Computed values

Q: What does PET-OMat-S (machine-learned potential) give for orthorhombic Nb₂NiRu₅ (space group Pmmm, orthorhombic)?
A: The bulk modulus B0 is 249 GPa.

Q: What does PET-OMat-S (machine-learned potential) give for tetragonal Al₃FeNi₂ (space group P4/mmm, tetragonal)?
A: The bulk modulus B0 is 164 GPa.